Calculated properties

When Ir$_{2}$Te$_{3}$ in R$\bar{3}$c is calculated with r²SCAN, the (ρλ)_max (worst transport axis) is 491 ×10⁻¹⁶ Ω m². When La$_{6}$AuZn$_{5}$ in Immm is calculated with r²SCAN, the (ρλ)_max (worst transport axis) is 21.2 ×10⁻¹⁶ Ω m². When NiGa in P6/mmm is calculated with r²SCAN, the (ρλ)_max (worst transport axis) is 30.8 ×10⁻¹⁶ Ω m². We ran r²SCAN on Sr$_{3}$Pt$_{4}$Ge$_{2}$ in C2/m and found that its (ρλ)_max (worst transport axis) is 84.7 ×10⁻¹⁶ Ω m². When Cu$_{4}$CrTe$_{4}$ in I$\bar{4}$2m is calculated with r²SCAN, the (ρλ)_max (worst transport axis) is 38.8 ×10⁻¹⁶ Ω m² and the current spin polarization is 23 %. We ran r²SCAN on Y3Pt7Ge2 in Cmmm and found that its (ρλ)_max (worst transport axis) is 34.0 ×10⁻¹⁶ Ω m². We ran r²SCAN on La9Ga4 in I4/m and found that its (ρλ)_max (worst transport axis) is 40.8 ×10⁻¹⁶ Ω m². When YAu$_{3}$Ga$_{2}$ in C2/m is calculated with r²SCAN, the (ρλ)_max (worst transport axis) is 30.0 ×10⁻¹⁶ Ω m². When Ta$_{4}$Nb$_{3}$Co$_{6}$ in R$\bar{3}$m is calculated with r²SCAN, the (ρλ)_max (worst transport axis) is 18.9 ×10⁻¹⁶ Ω m² and the current spin polarization is -8 %. When Zr$_{5}$Si$_{2}$P$_{2}$ in Cmce is calculated with r²SCAN, the (ρλ)_max (worst transport axis) is 52.6 ×10⁻¹⁶ Ω m². When Mg8Ag in I4/mmm is calculated with r²SCAN, the (ρλ)_max (worst transport axis) is 11.3 ×10⁻¹⁶ Ω m². We ran r²SCAN on SrNiRhGa$_{2}$ in I$\bar{4}$m2 and found that its (ρλ)_max (worst transport axis) is 23.8 ×10⁻¹⁶ Ω m².